Crystal; Symmetry; System; Method; V/N [Å³ per atom]
Nb4CN2; #139; biaxially strained by -1.5% in the (001) plane; PET-OMAD-S (machine-learned potential); 11.7
ordered Sn0.375Si0.125Ge0.5; #8; biaxially strained by -1% in the (001) plane; DFT-PBE; 27.5